Simulation summary

1. Bi₂GeS (I4̄2d): SG4 (remark: doubtful: it relaxed to a cell whose proportions differ from the given one's by over 8%) volume 32 A^3/atom